{"formula": "iPrOH adsorbed on bare TiN(111), ending in Ti", "case": "non-dissociative adsorption, θ = 1.08 nm⁻²", "xc": "r2SCAN+rVV10", "remark": "the slab's magnetism is unchecked; the slab's magnetism is probably much exaggerated; at best metastable, as a reacted form is lower in r2SCAN+rVV10", "shortest bond from adsorbate O to surface Ti [Å]": 2.29, "largest change in C-O bond length on adsorption [Å]": 0.071, "largest change in O-H bond length on adsorption [Å]": 0.020, "largest change in C-C bond length on adsorption [Å]": -0.015}